Si nitride Si-N bond cleavage by OH⁻ (Si(NH$_2$)$_3$-NH$_2$ cluster, aqueous phase), 2 additional explicit water molecules, 1 M etchant, associative mechanism by ωB97M-V/SMD//B3LYP-D4 (remark: this method missed its lab check; ωB97M-V's Si-N barriers are far below those from measured etch rates) -> gas-phase ΔE$_{el}$ part of the activation Gibbs energy at 25 °C -39.6 kJ mol⁻¹, continuum solvation contribution to the Gibbs energy of activation at 25 °C 48.3 kJ mol⁻¹, ΔZPE term of the free-energy barrier ΔG‡ at 25 °C 11.0 kJ mol⁻¹, thermal enthalpy contribution to ΔG‡ at 25 °C -3.1 kJ mol⁻¹, entropy correction (-TΔS) to the Gibbs activation energy at 25 °C 54.7 kJ mol⁻¹
HF-facilitated splitting of the Si–N linkage of Si(NH$_2$)$_3$-NH$_2$ (a molecular model of silicon nitride) by water in aqueous media, 3 additional explicit water molecules, 1 M etchant, associative mechanism by ωB97M-V/SMD//B3LYP-D4 (remark: this method missed its lab check; another of the molecules may react from a side branch more easily; ωB97M-V's Si-N barriers are far below those from measured etch rates) -> gas-phase ΔE$_{el}$ part of the activation Gibbs energy at 25 °C -60.8 kJ mol⁻¹, continuum solvation contribution to the Gibbs energy of activation at 25 °C 103.3 kJ mol⁻¹, thermal enthalpy contribution to ΔG‡ at 25 °C -1.1 kJ mol⁻¹, entropy correction (-TΔS) to the Gibbs activation energy at 25 °C 5.3 kJ mol⁻¹